DFT results

HSE06 predicts that Y3Sb2Se (P-3m1) has a density of electronic states g(E) within roughly 0.4 eV on either side of the Fermi level of 0.257 states/eV per atom. PBEsol gives a Co(Cu) center in PtCuTe4 (P2/m) (1/8 substitution) a density of electronic states g(E) within roughly 0.4 eV on either side of the Fermi level of 0.515 states/eV per atom. PBEsol gives TaVAl (Imma) a density of electronic states g(E) within roughly 0.4 eV on either side of the Fermi level of 0.832 states/eV per atom. PBEsol predicts that a V(Ti)^{×} center in LaTi2Ir2 (I4/mmm) (simulation box of 25 atoms) has a density of electronic states g(E) within roughly 0.4 eV on either side of the Fermi level of 0.895 states/eV per atom. PBEsol predicts that a V(C)^{×} center (site 6 of 8) in W3Si5C8 (Pm) (simulation box of 64 atoms) has a density of electronic states g(E) within roughly 0.4 eV on either side of the Fermi level of 0.353 states/eV per atom. rVV10 gives Bi2Te3-type In2Te3 (R-3m) a density of electronic states g(E) within roughly 0.4 eV on either side of the Fermi level of 0.394 states/eV per atom. vdW-DF-C09 gives a Si(C) center in MgSc2CSb (P2/m) (1/6 substitution) a density of electronic states g(E) within roughly 0.4 eV on either side of the Fermi level of 0.525 states/eV per atom. PBEsol gives YLu7N4Bi4 (I-42m) a density of electronic states g(E) within roughly 0.4 eV on either side of the Fermi level of 0.131 states/eV per atom and a ΔE_mix vs. P4/nmm Y2NBi and P4/nmm Lu2NBi of 8.746 meV per atom. r2SCAN+D3(BJ) predicts that a Zn(Zr)^{×} center (next to 3 Sc, 12 Zn and 1 Zr) in ScZr3Zn8 (P3m1) (simulation box of 36 atoms) has a density of electronic states g(E) within roughly 0.4 eV on either side of the Fermi level of 0.725 states/eV per atom. PBEsol predicts that Ca5InGa2 (I4/mcm) has a density of electronic states g(E) within roughly 0.4 eV on either side of the Fermi level of 0.841 states/eV per atom, a polycrystalline shear modulus in the Voigt-Reuss-Hill approximation of 18.63 GPa, a modulus of elasticity (Hill average) of 46.91 GPa, an elastic constant C11 of 48.23 GPa, an elastic constant C12 of 28.30 GPa and an elastic constant C13 of 23.87 GPa. HSE06 gives a H(i)^{×} center in CaLa2Bi9 (P4/mmm) (simulation box of 24 atoms) a density of electronic states g(E) within roughly 0.4 eV on either side of the Fermi level of 0.454 states/eV per atom. r²SCAN predicts that IrCo6 (P-6m2) has a density of electronic states g(E) within roughly 0.4 eV on either side of the Fermi level of 0.888 states/eV per atom, a spin polarization near the Fermi level of -53.59 % and a largest on-site spin moment of 1.986 μB.